DFT results

We ran r²SCAN on RuTiSr2O6 (space group Fm-3m, no. 225) (remark: doubtful: two programs disagree under PBEsol) and found that its electronic DOS in a window of about ±0.4 eV centered on the Fermi energy is 0.205 states/eV per atom.

We ran optB88-vdW on a neutral K interstitial in KTlAu2Te2 (space group P-3m1) (24-atom cell, from the pure elements) (remark: doubtful: it includes the strain energy of another functional's geometry) and found that its E_f is -0.17 eV.

When the point defect Va_{B}⁰ in Rh7Ba3B2 (space group C2/m, no. 12) (36-atom supercell, elemental reference states) is calculated with PBEsol, the E_f is 2.65 eV.

When the point defect Cl_{F} in NiCaF6 (space group R-3, no. 148) (1 in every 24 substituted) is calculated with CAM-B3LYP, the calculated widest band gap in the vicinity of the Fermi level is 6.129 eV and the calculated occupied-unoccupied gap is 6.129 eV.

We ran HSE06 on RhMgRbCl6 (space group P312, no. 149) (remark: doubtful) and found that its hole conductivity effective mass (directional harmonic mean) is 5.918 mₑ.

When Ge substituting for P (site 4 of 8) in Ga5Al3P8 (space group Cm) (1 in 16) is calculated with AM05 (remark: doubtful: the moment doesn't fit the electron count, so bands are partly filled on this k-mesh), the calculated widest band gap in the vicinity of the Fermi level is 0.917 eV and the calculated occupied-unoccupied gap is 0.000 eV.

When Zn4SeTe2S (space group Cm, no. 8) is calculated with PET-OMat-S (machine-learned potential), the ΔE_f is -0.57 eV per atom.

When a GaRu2V(110) slab (space group Fm-3m, no. 225) (d_slab = 8.4 Å) is calculated with PBEsol, the vacuum work function is 4.72 eV.

We ran r²SCAN on a NbSrO3(100) slab (space group Pnma, no. 62) (d_slab = 8.5 Å) and found that its vacuum work function is 2.77 eV.

We ran HSE12 on HfSc2Mg (space group R-3m, no. 166) and found that its calculated band-gap energy is 0.00 eV.

When the (001) surface of VIr2Al8 (space group Immm) (11.1 Å film) is calculated with HSE06, the vacuum work function is 4.66 eV.

We ran PBEsol on an ordered ZnS0.6Se0.4(100) slab (space group Imm2, no. 44) (d_slab = 5.8 Å) and found that its IP is 5.85 eV.

When a Pd2Cr2C(10-11) slab (space group R-3m, no. 166) (d_slab = 7.2 Å) is calculated with HSEsol (remark: doubtful: it includes the strain energy of another functional's geometry), the surface energy per unit area is 0.65 J/m^2.

When an InZnY2(110) slab (space group P4/mmm, no. 123) (d_slab = 12.7 Å) is calculated with HSE06, the vacuum work function is 3.74 eV.

When Ta15Pb2O32 (space group R-3, no. 148) is calculated with PBEsol, the ΔE_f is -2.63 eV per atom.

When the point defect W_{Ta} (site 1 of 2) in AlMoTa2N2 (space group P2_1/m, no. 11) (1 in every 8 substituted) is calculated with r²SCAN, the length of lattice vector a is 5.915 angstrom, the unit-cell parameter b is 3.110 angstrom, the unit cell dimension c is 7.945 angstrom, the ⟨d_NN⟩ (dopant site, 5-fold coordination) is 2.208 angstrom and the relative change in volume per atom is -0.490 %.